Simulation summary

Ga4GeSb2Se (space group I-42m) was studied in Boltzmann equation in r²SCAN+rVV10, where its fractional contribution of intermode tunnelling to κph at T = 300 K from the phonon Boltzmann equation in r2SCAN equals 1.16 %, its lattice thermal conductivity anisotropy ratio κ_max/κ_min at 300 K (BTE, r2SCAN) equals 1.09, its minimum principal component of κph(300 K) from the BTE at the r²SCAN level equals 9.31 W/(m·K), its average relative linewidth ⟨Γ/ω⟩ at 300 K from the r2SCAN phonon Boltzmann equation equals 0.85 %, its average κL at 300 K (BTE, r2SCAN) equals 9.89 W/(m·K) and its r²SCAN+rVV10 κl,avg at T = 300 K and grain size d = 20 nm equals 2.54 W/(m·K). Within r2SCAN, AgScS₂ (space group R3m) is found to have a cell volume per atom of 21 A^3/atom. Within r²SCAN+DMFT at 600 K with a fixed double counting, Co₈H (space group P3̄m1) is found to have a T_vis of a 10 nm metal film from DMFT of 21 %, an Eg from paramagnetic DMFT optics of 0.0 eV, a conductivity spectral weight from 0 to 0.5 eV in DMFT, normalised to its band-theory value of 74 %, an absorption coefficient at a wavelength of 5000 nm from dynamical mean-field theory of 49.5 per μm, a reflectivity at 5000 nm (DMFT) of 92 % and an α_sol (flat surface, DMFT) of 25.6 %. Within r2SCAN, the (001) surface of La3NiSi3 (space group Imm2) is found to have a γ_surf of 0.6 J m⁻². FeZrSbO6 (space group P312) was studied in r2SCAN, where its modulus of elasticity in shear equals 102 GPa and its Young's modulus E equals 262 GPa. La₄In₄O₁₁ (space group P1) was studied in r2SCAN, where its heat of formation equals -2.7 eV/atom. Ba₂In₇Ge (space group P4mm) was studied in isotropic Eliashberg theory in r²SCAN, where its Tc obtained from the isotropic Eliashberg equations with the r²SCAN functional equals 0.6 K. Within r²SCAN+rVV10, Bi₃VO₇ (space group P1̄) is found to have a density of 7.95 g/cm^3, an energy relative to competing phases of -13 meV atom⁻¹ and an atomization energy per atom of 4.77 eV/atom. Ra4Ir2O9 (space group P-3m1) was studied in r2SCAN, where its density equals 9.46 g/cm^3, its energy relative to competing phases equals 30 meV atom⁻¹ and its atomization energy per atom equals 5.02 eV/atom. NaSc₂S₃ (space group P6₃/mmc) was studied in r2SCAN, where its polarization-dependent reflectance difference (633 nm) equals 3 points, its imaginary part of the interband dielectric function averaged over 800–2500 nm equals 4.7, its spectrally averaged (700–1350 nm) volume-normalised absorption of a small nanosphere in water equals 21.0 μm² per μm³ and its spectrally averaged (400–700 nm) volume-normalised absorption of a small nanosphere in water equals 7.5 μm² per μm³. Tl₂CdSnTe₄ (space group I4̄2m) was studied in strained cells' levels (r²SCAN, without spin-orbit coupling), where its electron deformation potential equals 1.0 eV. Ti₃Pd₄ (space group R3̄) (gap: HSE06, wavelength: 365, period: 100, width: 30, height: 200) was studied in Meep, on r²SCAN, where its WGP ER (λ = 365 nm) equals 57.5 dB and its optical transmission through the wire-grid polarizer (WGP) at 365 nm equals 54 %.